Computed values

## Na2ZrF6 [P-31m]
PET-MAD-S 1.6 (machine-learned potential) results
E_f: -3.7 eV/atom

## triclinic In2AlGaB2N6 [P1], at 4.5 GPa
HSE06 results
calculated VBM–CBM gap: 2.9 eV

## monoclinic Zn2Ga2Sn2Bi5Sb [C2]
HSE06 results
calculated VBM–CBM gap: 0.0 eV

## Hg5Se3Te2 [R3m]
Stillinger-Weber (force field) results
volume: 30 Å³/atom

## YGa4AlN6 [P3m1]
WC results
E_f: -0.7 eV/atom

## monoclinic Ta2ZrTiSi2 [C2/m]
r²SCAN-L results
D(E) averaged from about 0.4 eV below to about 0.4 eV above E_F: 0.621 states/eV per atom

## hexagonal AuInSn [P63mc]
PBEsol results
bulk modulus: 66 GPa

## orthorhombic Al3P2Sb [Imm2]
PBEsol results
crystallographic density D_x: 3.191 g/cm³
average distance from each atom to its closest neighbor: 2.411 angstrom
length of lattice vector a: 4.019 angstrom
b-axis length: 12.06 angstrom
cell length c: 5.683 angstrom
⟨d⟩ from the Al site to its 4 NNs: 2.467 angstrom

## Cu2HfSe3 [C2/m]
HSE06 results
calculated VBM–CBM gap: 1.3 eV

## C15b MgCu4Sn, +2% biaxial strain in the (001) plane, other dimensions held
HSE06 results
D(E) averaged from about 0.2 eV below to about 0.2 eV above E_F: 0.131 states/eV per atom
energy difference ΔE with respect to the unstrained lattice: 7.785 meV/atom
direction-averaged in-plane stress σ_ip (positive for tension): 4.014 GPa

## tetragonal Ga2S2Te [I41md], +1.5% biaxial strain in the (110) plane
MS0 results
energy difference ΔE with respect to the unstrained lattice: 1.141 meV/atom
direction-averaged in-plane stress σ_ip (positive for tension): 0.685 GPa

## tetragonal MoCo2NiAl2 [I4mm]
HSE12 results
remark: doubtful: it relaxed to a cell whose proportions differ from the given one's by over 8%
calculated VBM–CBM gap: 0.0 eV

## hexagonal vanadium disilicide, -1.2% uniaxial strain along [11-20]
r²SCAN results
remark: without LO-TO splitting
top zone-centre optical mode: 430 cm-1

## trigonal selenium
HSE06+D3 results
lowest zone-center optical phonon frequency (negative if imaginary): 86.89 cm-1

## BeCd2ZnS4 [R3m]
PBEsol results
θ_D from elastic constants: 287.0 K

## rhombohedral Cd4SSeTe2 [R3m], +1% biaxial strain in the (0001) plane
r²SCAN+rVV10 results
calculated VBM–CBM gap: 0.5 eV

## monoclinic BaP3 [C2/m], +1% biaxial strain in the (100) plane
PBEsol on HSE06 bands + spin-orbit coupling results
directionally averaged electron mobility at 300 K: 68.39 cm2/V·s
mean electron mobility in the plane of strain at 300 K: 82.29 cm2/V·s
electron drift mobility at 300 K, perpendicular to the strain plane: 40.59 cm2/V·s
isotropically averaged hole mobility (T = 300 K): 25.41 cm2/V·s
mean in-plane hole mobility at 300 K (plane of strain): 30.90 cm2/V·s
hole mobility μ_⊥ at 300 K (perpendicular to the strain plane): 14.44 cm2/V·s

## tetragonal LaRh2B2P [I4/mmm]
MACE-MPA-0 (machine-learned potential) results
elastic constant C11: 247.5 GPa
elastic constant C12: 134.3 GPa
elastic constant C13: 65.03 GPa
elastic constant C33: 188.8 GPa
elastic constant C44: -1.86 GPa

## monoclinic Cs2Cd2SSe2 [C2/m], +2% biaxial strain in the (100) plane, other dimensions held
r²SCAN results
calculated VBM–CBM gap: 1.8 eV

## monoclinic Ba2SrIn2P4 [C2/m]
HSE06 results
calculated VBM–CBM gap: 1.1 eV

## orthorhombic Mg2ZnS2Se [Cmc21]
HSE12 results
calculated VBM–CBM gap: 4.1 eV

## tetragonal TiRh2Li [P4/mmm]
PET-MAD-S 1.6 (machine-learned potential) results
bulk modulus: 136 GPa

## tetragonal ZrSc7As4 [I-42m]
r²SCAN+SOC results
D(E) averaged from about 0.4 eV below to about 0.4 eV above E_F: 0.710 states/eV per atom

## orthorhombic Zn2Hg2SSeTe2 [Fmm2]
r²SCAN results
E_f: -0.4 eV/atom